DFT results

Cr₃C₂ (P4/mbm), (110)-plane biaxial strain: +1% by rSCAN -> mean density of states in a window of roughly ±0.2 eV centred on EF 0.897 states/eV per atom
TiZr₂Ge₆ (C222) by r2SCAN+SOC -> mean density of states in a window of roughly ±0.2 eV centred on EF 0.412 states/eV per atom
Co₂LiSbSe₄ (I4̄2m), (001)-plane biaxial strain: -1.5% by WC -> mean density of states in a window of roughly ±0.2 eV centred on EF 0.872 states/eV per atom
GaNiMg (I4mm), lattice fixed to that of MgPdGa by MS0 -> mean density of states in a window of roughly ±0.2 eV centred on EF 0.424 states/eV per atom, mean Fermi velocity ⟨vF⟩ 6.295 10⁵ m/s
NiCuO6 (R-3), on the lattice of NiCuF6 by LDA -> mean density of states in a window of roughly ±0.2 eV centred on EF 1.264 states/eV per atom
BiNiPt₆ (P4/mmm) by HSE03 (remark: doubtful: the run may have ended in a false, metastable or unconverged electronic or spin state) -> mean density of states in a window of roughly ±0.2 eV centred on EF 0.556 states/eV per atom, spin polarization around the Fermi energy -6.97 %, largest on-site spin moment 1.054 μB
Ni₄Cu₄Ru (I4/mmm) by HSE06 -> mean density of states in a window of roughly ±0.2 eV centred on EF 0.291 states/eV per atom, spin polarization around the Fermi energy -23.57 %, largest on-site spin moment 1.735 μB
Zr2V2B3 (C2/m), +2% biaxial strain in the (010) plane by PBEsol -> mean density of states in a window of roughly ±0.2 eV centred on EF 0.717 states/eV per atom, strain energy Es 8.640 meV/atom, mean biaxial stress (tension positive) 5.027 GPa
NpH₂ (Fm3̄m), (001)-plane biaxial strain: +1.6% by PBEsol (remark: not the ground state) -> mean density of states in a window of roughly ±0.2 eV centred on EF 1.494 states/eV per atom, mean Fermi velocity ⟨vF⟩ 1.343 10⁵ m/s, spin polarization around the Fermi energy 75.22 %, largest on-site spin moment 2.918 μB, strain energy Es 0.810 meV/atom, mean biaxial stress (tension positive) 0.671 GPa
BiTi₂Sb₃ (Fmm2), (001)-plane biaxial strain: +1% by vdW-DF -> mean density of states in a window of roughly ±0.2 eV centred on EF 0.428 states/eV per atom, strain energy Es 2.024 meV/atom, mean biaxial stress (tension positive) 1.278 GPa
Pt₃SSe₂Te₃ (P3m1) by LAK -> mean density of states in a window of roughly ±0.2 eV centred on EF 0.241 states/eV per atom
NbPt3 (Pm-3m), on the lattice of NbIr3 by PBEsol+D3(BJ) -> mean density of states in a window of roughly ±0.2 eV centred on EF 1.213 states/eV per atom, mean Fermi velocity ⟨vF⟩ 2.814 10⁵ m/s, G_VRH 126.9 GPa, Hill-averaged Young's modulus 342.8 GPa, second-order elastic constant C11 514.8 GPa, second-order elastic constant C12 316.2 GPa
Ag2CuAsTe4 (I-4), on the lattice of Ag2CuPTe4 by optB86b-vdW -> mean density of states in a window of roughly ±0.2 eV centred on EF 0.261 states/eV per atom
CdAu₃ (I4/mmm), +2% strain along the [110] axis, no transverse cell relaxation by LDA -> mean density of states in a window of roughly ±0.2 eV centred on EF 0.300 states/eV per atom, mean Fermi velocity ⟨vF⟩ 12.79 10⁵ m/s, strain energy Es 4.291 meV/atom, σ_uniaxial (tensile > 0) 3.970 GPa
AuCaAs (P6̄m2) by HSE06 -> mean density of states in a window of roughly ±0.2 eV centred on EF 0.176 states/eV per atom, mean Fermi velocity ⟨vF⟩ 5.837 10⁵ m/s
Nb2GaC MAX phase (P63/mmc) by r2SCAN -> mean density of states in a window of roughly ±0.2 eV centred on EF 0.420 states/eV per atom
Ba2RuCdO6 (Fm-3m), on the lattice of Ba2RuZnO6 by vdW-DF2 -> mean density of states in a window of roughly ±0.2 eV centred on EF 0.514 states/eV per atom, spin polarization around the Fermi energy 97.32 %, largest on-site spin moment 1.178 μB
Ti5Fe (Cmmm) by LDA -> mean density of states in a window of roughly ±0.2 eV centred on EF 1.231 states/eV per atom
ZrCoPtAl (F-43m) by PBEsol -> mean density of states in a window of roughly ±0.2 eV centred on EF 0.812 states/eV per atom, mean Fermi velocity ⟨vF⟩ 2.827 10⁵ m/s, spin polarization around the Fermi energy -19.76 %, largest on-site spin moment 1.104 μB
TiMoIr2Co4 (Amm2) by HSE06 -> mean density of states in a window of roughly ±0.2 eV centred on EF 0.338 states/eV per atom
SnVSe₂Te₂ (P2/m) by optB88-vdW (remark: not the ground state) -> mean density of states in a window of roughly ±0.2 eV centred on EF 0.764 states/eV per atom, spin polarization around the Fermi energy 32.85 %, largest on-site spin moment 1.035 μB
Ag₄Pd₂Ti (C2/m) by BLYP -> mean density of states in a window of roughly ±0.2 eV centred on EF 0.466 states/eV per atom
VTiN₂ (C2/m), +1.5% strain along the [001] axis, no transverse cell relaxation by r2SCAN -> mean density of states in a window of roughly ±0.2 eV centred on EF 0.327 states/eV per atom, strain energy Es 2.922 meV/atom, σ_uniaxial (tensile > 0) 7.188 GPa
Al₃Ti₂Hf₂ (P6/mmm), [11̄00] axis strained uniaxially by +3% by LAK -> mean density of states in a window of roughly ±0.2 eV centred on EF 0.407 states/eV per atom